freestanding (-101)-oriented monoclinic ZrO₂ (P21/c) thin film with a thickness of 8 cation layers, NH₃ coverage of 1 per 35 Å² on each side by r²SCAN+rVV10 (remark: not checked against measurements) => effective coordination number (ECoN) of cation layer 1, counted from the surface (average of the two surfaces) 5.7, effective coordination number (ECoN) of cation layer 2, counted from the surface (average of the two surfaces) 6.8, effective coordination number (ECoN) of cation layer 3, counted from the surface (average of the two surfaces) 6.7, effective coordination number (ECoN) of cation layer 4, counted from the surface (average of the two surfaces) 6.8
a free-standing (101) film of 8 cation layers cut from polar orthorhombic (Pca21) Hf0.5Zr0.5O2, polar axis c, Hf and Zr in alternate planes, with 3 H2O taken up on each face and 1 × (H⁺ taken off on the positive face and H⁺ added on the negative face) per 37 Å² cell by r²SCAN+rVV10 (remark: not checked against measurements) => effective CN in cation plane 1, counted from the surface toward which the polarization points 6.0, effective CN in cation plane 2, counted from the surface toward which the polarization points 7.0, effective CN in cation plane 3, counted from the surface toward which the polarization points 6.8, effective CN in cation plane 4, counted from the surface toward which the polarization points 6.8, effective CN in cation plane 5, counted from the surface toward which the polarization points 6.8, effective CN in cation plane 6, counted from the surface toward which the polarization points 6.8
substrate-free HfO₂ film with a thickness of 5 cation layers, cut parallel to the (111) plane of the polar Pca21 crystal, clean slab with relaxed in-plane lattice vectors, areas from the initial (as-cut) cell, polar axis along [001] by r²SCAN+rVV10 (remark: not checked against measurements) => effective CN in cation plane 1, counted from the surface toward which the polarization points 5.7, effective CN in cation plane 2, counted from the surface toward which the polarization points 6.7, effective CN in cation plane 3, counted from the surface toward which the polarization points 6.6, effective CN in cation plane 4, counted from the surface toward which the polarization points 6.7, effective CN in cation plane 5, counted from the surface toward which the polarization points 5.7
a free-standing (100) film of 8 cation layers cut from rock salt (Fm-3m) MgO, 2×2 cell, with 2 HCl taken up on each face per 35 Å² cell by r²SCAN+rVV10 (remark: not checked against measurements; sensitive to the arrangement of H) => ECN of cation layer 1 from the higher-vacuum-level face 5.1, ECN of cation layer 2 from the higher-vacuum-level face 6.0, ECN of cation layer 3 from the higher-vacuum-level face 6.0, ECN of cation layer 4 from the higher-vacuum-level face 6.0, ECN of cation layer 5 from the higher-vacuum-level face 6.0, ECN of cation layer 6 from the higher-vacuum-level face 6.0
free-standing TiO₂(100) (α-PbO₂-type parent phase, Pbcn, No. 60, thickness of 6 cation layers), indices based on a 4.5 × 5.5 × 4.9 Å unit cell, bare surfaces by r²SCAN+rVV10 (remark: not checked against measurements) => effective coordination number (ECoN) of cation layer 1, counted from the surface (average of the two surfaces) 4.5, effective coordination number (ECoN) of cation layer 2, counted from the surface (average of the two surfaces) 5.8, effective coordination number (ECoN) of cation layer 3, counted from the surface (average of the two surfaces) 5.7
free-standing α-Al₂O₃(11-20) thin film (corundum, R-3c, 6 cation layers), Miller indices referred to a 4.8 × 4.8 × 13.0 Å cell, 4 HF adsorbed per 36 Å² surface cell on each side by r²SCAN+rVV10 (remark: not checked against measurements) => effective coordination number (ECoN) of cation layer 1, counted from the surface (average of the two surfaces) 5.6, effective coordination number (ECoN) of cation layer 2, counted from the surface (average of the two surfaces) 5.8, effective coordination number (ECoN) of cation layer 3, counted from the surface (average of the two surfaces) 5.8
free-standing rock-salt (Fm-3m) GaN(100) slab with 9 cation layers, unpassivated by r²SCAN+rVV10 (remark: not checked against measurements) => effective coordination number (ECoN) of cation layer 1, counted from the surface (average of the two surfaces) 5.0, effective coordination number (ECoN) of cation layer 2, counted from the surface (average of the two surfaces) 6.0, effective coordination number (ECoN) of cation layer 3, counted from the surface (average of the two surfaces) 6.0, effective coordination number (ECoN) of cation layer 4, counted from the surface (average of the two surfaces) 6.0, effective coordination number (ECoN) of cation layer 5, counted from the surface (average of the two surfaces) 6.0
free-standing rock-salt (Fm-3m) AlN(110) slab with 3 cation layers, unpassivated by r²SCAN+rVV10 (remark: not checked against measurements) => effective coordination number (ECoN) of cation layer 1, counted from the surface (average of the two surfaces) 4.0, effective coordination number (ECoN) of cation layer 2, counted from the surface (average of the two surfaces) 6.0